Calculated properties

r2SCAN+rVV10 predicts that diamond(100)(2×1) + 4.0 F/nm², adsorbed on the bare symmetric-dimer surface (in-plane supercell area: 1.01 nm2) (remark: from a provisional projection; r2SCAN+rVV10's magnetism here may be an artefact) has an average back-bond ICOHP to C before surface modification (bonds that stay intact, surface C that receives 1 added F) of -12.84 eV and a ⟨ICOHP⟩ of intact C–C backbonds, after modification, surface C with 1 added F of -10.37 eV.

transition-state theory on r2SCAN+rVV10 predicts that the reaction O-H* + Hf(NMe2)4 → O-Hf(NMe2)3* + HNMe2 (Hf(NMe2)4 = tetrakis(dimethylamido)hafnium) at a full inhibitor layer of butylphosphonic acid (bound by BuPO3H2 + OH* → PC4H10O3* + H2O; 4.5 per nm²), less one molecule per cell, on hydroxylated m-ZrO2(-111) slab carrying 4.5 bridging OH per nm² (1.33 nm² surface unit cell, gas-phase pressure of 10 Pa) (remark: not checked against measurements; a higher saddle may lie on the way; an unconfirmed saddle; the reference layer relaxed to a lower form; the separated products may be too high; with estimated vibrations) has a base-10 logarithm of the per-site net rate in s⁻¹ at 150 °C, assuming no competing reactions of -18.4, a base-10 logarithm of the per-site net rate in s⁻¹ at 250 °C, assuming no competing reactions of -16.4 and a base-10 logarithm of the per-site net rate in s⁻¹ at 350 °C, assuming no competing reactions of -15.1.

r2SCAN ΔSCF on r2SCAN+rVV10 geometries predicts that a surface Ta atom (bonded to 5 N, and to Cl of the adsorbate; 0.5 Å below the adsorbate-free surface's top heavy atom) beside reacted SiMe3Cl (split into C3H9Si (on Ta) and Cl (on Ta)) on clean, distorted cubic TaN(100) surface (surface coverage 0.65 nm⁻²) (remark: its lab check passed, but had no case like this; the thin slab distorts; the surface is metastable, as it has a lower form; the slab is probably too thin, so it may be 0.4 eV off; other products may be lower) has a XPS chemical shift of Ta 4f7/2 from the substrate component of 0.03 eV, an initial-state term of ΔEB(Ta 4f7/2) relative to the substrate line of -0.05 eV and a Ta 4f7/2 core-level shift from the substrate line (final-state part only) of 0.08 eV.

r2SCAN on HSE06 geometries gives a substitutional N impurity at the O site neighboring a substitutional N impurity at the O site (NO–NO) in β-gallium oxide (charge +1, spin 1/2, on the O site with 3 Ga at a mean 1.87 Å and the O site with 3 Ga at a mean 1.87 Å, about C2h symmetry, nucleus: N with 1 N at 1.37 Å and 3 Ga at 1.97 to 2.30 Å, part of the defect and with the most spin, mean of 2 alike) (remark: this charge is never the stable one; in a test radical the isotropic part was over 25% off the all-electron value) an isotropic ¹⁴N hfcc of 26.2 MHz and a dipolar hyperfine coupling T of ¹⁴N (A∥ = A_iso + 2T) of 19.7 MHz.

r2SCAN + a Boltzmann size-effect model predicts that Li2AgAl (space group F-43m) ((111) top surface, current in that plane and perpendicular to [10-1], single crystal with fully diffuse surfaces) (remark: not checked against measurements; its bulk resistivity comes from a calculation that missed its lab check) has a resistivity of a 5 nm wide square wire at 295 K of 23.4 uOhm cm, a resistivity of a 10 nm wide square wire at 295 K of 14.9 uOhm cm and a resistivity of a 20 nm wide square wire at 295 K of 10.6 uOhm cm.

optB88-vdW//rev-vdW-DF2 predicts that the (101) surface of nickel monosilicide (NiSi) (space group Pnma, orthorhombic) (outer planes as cut: Ni/Ni/Ni/Ni at depths of 0.0/0.1/1.4/1.5 Å, axes: 5.2 × 3.4 × 5.6 Å) (remark: not checked against measurements) has a surface formation energy (at mid-range chemical potentials) of 3.3 J/m2.

r2SCAN gives Mn impurity at the bcc-Mo Σ11(113)[1-10] STGB (solute on the roomiest Mo site, 0.99 nm² of boundary per solute atom) (remark: this method missed its lab check) an energy change on moving the solute from a substitutional site in bulk Mo to the segregation site of -0.48 eV.

scalar-relativistic CCSD(T) predicts that the Ca + Kr system (two neutral atoms in free space) (unrestricted formalism, lowest electronic state obtained) (remark: less sure, as one determinant describes the pair poorly; unlike r2SCAN's) has a net number of unpaired electrons at 1.1 Å of 2.

ωB97M-V//ωB97X-D3(BJ) gives the gas-phase dissociation Cu(NMe2)2⁺ → Cu(NMe2)⁺ + NMe2 (remark: not checked against measurements; the double hybrid and the other functionals disagree; a ground state's spin is unsure; spin-contaminated; a structure keeps a stray imaginary mode) a dissociation energy at 0 K of 2.74 eV.

PBEsol predicts that Mg/Sb co-substituted anatase TiO2 with 1 Mg and 2 Sb on the Ti sublattice per 8 f.u. (lowest-energy arrangement identified, zero stress, space group P2, ideal anatase setting with a ≤ b, monodomain, clamped (constant-strain) response at 0 K) (remark: the same calculation in r2SCAN+rVV10 missed its lab check) has an average static permittivity ⟨εs⟩ of 27.4, a static κ along the a axis of 32.6, a static permittivity εb of 32.6 and a static dielectric tensor component εcc of 17.1.

ωB97M-V/SMD//B3LYP-D4 with no outer waters predicts that the aqueous conversion of [Ru(C6H5O)(H2O)5]²⁺ (octahedral, doublet, ligand bound by 1 phenolic O) to [Ru(C6H6O)(OH)(H2O)4]²⁺ (octahedral, doublet, ligand bound by 1 phenolic OH) (balanced by liquid water; ligand, in any protonation state: phenolate) (remark: not checked against measurements) has a ΔG⦵ at 25 °C of 31.1 kJ/mol.

HSE06 on r2SCAN geometries gives an O atom (bonded to 4 Zn at 1.95 to 2.10 Å) in amorphous In-Zn mixed oxide with a molar In-to-Zn ratio of 1:3 (pristine, quenched model 4) (remark: such values missed their lab check; a learned potential made the glass) an oxygen-17 quadrupolar coupling C_Q of 1.55 MHz.

LAK on r2SCAN geometries predicts that an H atom (neighbours Zn at 1.76 Å (which has 3 O), In at 1.89 Å (4 O); nearest O at 2.76 and 2.82 Å) at an O vacancy holding one H (charge +1; as H on metal; the missing O was bonded to 2 In, 1 Ga and 1 Zn; nearest metals In at 2.0 Å, Zn at 2.1 Å, Ga at 2.2 Å, In at 2.8 Å and Zn at 3.2 Å) in a-InGaZnO4 (remark: such values missed their lab check, which had only other elements; a learned potential made the glass) has a quadrupolar coupling C_Q(²H) of 0.048 MHz and a quadrupole asymmetry parameter η of 0.49.

ωB97M-V/C-PCM//B3LYP-D4 predicts that the reaction of the OH⁻ anion with SiF3–OSiH3 (model compound for SiO2) that cleaves the Si–O linkage in water (associative pathway, 3 additional explicit waters, etchant concentration 1 mol/L) (remark: this method missed its lab check) has a ΔG(TS4) vs. separated reactants (Si–O cleavage, 25 °C) of -35.8 kJ/mol and a Gibbs free energy of the product complex relative to the separated reactants at 25 °C of -72.3 kJ/mol.

DLPNO-CCSD(T)/CBS//B3LYP-D4 plus ωB97M-V/SMD solvation gives the aqueous cleavage of the Si-N bond of SiCl(OH)2-NHSiH3 (a cluster model of nitride with leftover Cl) by water (+3 explicit H2O, pure H2O, associative) (remark: this method missed its lab check; ωB97M-V's Si-N barriers are far below those from measured etch rates) an activation free energy at 25 °C (largest rise from the reactants or any earlier minimum) of 66.6 kJ/mol and a log10 of the pseudo-first-order Eyring rate constant per bond in s⁻¹ at 25 °C in pure water of 1.1.

transition-state theory on ωB97M-V//PBE0-D3(BJ) predicts that the gas-phase reaction Ru(iPr-amd)2(CO)2 + NH3 → Ru(NH2)(iPr-amd)(CO)2 + HiPr-amd (iPr-amd: N,N'-diisopropylacetamidinato) (remark: not checked against measurements; the saddle lies below the separated products; the barrier from the reactants' complex may be much higher) has a log10 of the rate per molecule in s⁻¹ at a co-reactant partial pressure of 100 Pa and 200 °C of -4.7, a log10 of the rate per molecule in s⁻¹ at a co-reactant partial pressure of 100 Pa and 300 °C of -2.0 and a log10 of the rate per molecule in s⁻¹ at a co-reactant partial pressure of 100 Pa and 400 °C of -0.1.

rev-vdW-DF2 predicts that a single N_Al defect in the first atomic layer of RuAl(110) (Al/Ru termination) (off-site relaxation of N) (remark: metastable, as the impurity lies lower away from the site) has a N height above the topmost atoms of the clean surface of -0.05 Å, an off-center displacement of N of 1.30 Å, a distance from the nitrogen atom to its nearest ruthenium neighbor of 1.92 Å, a distance from the nitrogen atom to its nearest aluminum neighbor of 1.99 Å, a net Bader charge of N of -1.17 e and a greatest distance moved by a host atom of 0.32 Å.

G0W0@r2SCAN + r2SCAN relaxation energies gives a substitutional As impurity at the Hf site (AsHf) in m-hafnium oxide (remark: the host's gap may be too narrow; not converged with the cell's size; not checked against measurements) a transition level ε(+1/-1) measured from the VBM of 2.31 eV.

PBEsol ΔSCF on r2SCAN+rVV10 geometries gives an N atom (in C9H17N2Zr; bonded to 2 C and Zr; one of 2 alike) of the adsorbed product of the step O-H* + ZrCp(NMe2)3 → O-Zr(C5H5)(NMe2)2* + HNMe2 on hydroxylated α-Al2O3(0001) slab carrying 15.3 bridging OH groups per square nanometer of surface (surface coverage 0.73 nm⁻²) (remark: not checked against measurements; the product may have lower forms) a ΔBE(N 1s) relative to N bound to 2 C and Zr in CpZr(NMe2)3 vapor of -1.72 eV.

transition-state theory on PBE0-D3(BJ) gives the gas-phase reaction Zn(acac)2 + HF → ZnF(acac) + Hacac (acac: acetylacetonato) (remark: not checked against measurements; the saddle lies below the separated products; the barrier from the reactants' complex may be much higher) a log10 of the rate per molecule in s⁻¹ at a co-reactant partial pressure of 100 Pa and 200 °C of 2.7, a log10 of the rate per molecule in s⁻¹ at a co-reactant partial pressure of 100 Pa and 300 °C of 2.8 and a log10 of the rate per molecule in s⁻¹ at a co-reactant partial pressure of 100 Pa and 400 °C of 2.8.

HSE06 predicts that an H at an O vacancy site in amorphous In Zn oxide with In and Zn in the atomic ratio 2:1 (4-In environment, 3-site mean) (remark: a learned potential made the glass; not checked against measurements; in r2SCAN it would probably ionise first at some sites) has a minimum one-step diffusion barrier for H hopping between metal neighbors in the +1 charge state of 1.02 eV.

ωB97M-V/SMD//B3LYP-D4 predicts that the aqueous cleavage of the Si-N bond of Si(OPO(OH)2)(OH)2-NHSiH3 (a cluster model of nitride in phosphoric acid) by water (helped by H3PO4) (associative pathway, 3 additional explicit waters, etchant concentration 1 mol/L) (remark: this method missed its lab check; the change with temperature is unreliable; ωB97M-V's Si-N barriers are far below those from measured etch rates) has an activation free energy at 80 °C (largest rise from the reactants or any earlier minimum) of 29.9 kJ/mol, a log10 of the Eyring rate constant per bond (s⁻¹) at 80 °C and 1 M etchant of 8.4, an activation free energy at 160 °C (largest rise from the reactants or any earlier minimum) of 49.0 kJ/mol and a log10 of the Eyring rate constant per bond (s⁻¹) at 160 °C and 1 M etchant of 7.0.

r2SCAN gives a free-standing 1.07 nm thick (001) film of titanium disilicide (TiSi2) (space group Fddd, orthorhombic) (short axis a, long axis c, 5 layers of atoms, ordered O adsorption on the top surface only, areal density 5.1 at./nm², temperature 300 K, transport direction [1-10]) (remark: not checked against measurements) a ballistic electrical conductance per unit transverse length of 5.32 G₀/nm, an area-specific ballistic conductance G_bal/A of 0.387 ×10¹⁵ S/m², a (G_bal/A)/(G_bal/A)_bulk of 0.622 and an electrical conductivity normalized to the bulk value for the same constant relaxation time of 0.337.

ωB97X-D3(BJ) gives gaseous Rh(OMe)⁻ (doublet, anion of: methoxorhodium) (remark: a ground state's spin is unsure) an E_ZPE of 1.074 eV, a lowest harmonic frequency of 132 cm^-1 and a highest normal-mode frequency (harmonic) of 2908 cm^-1.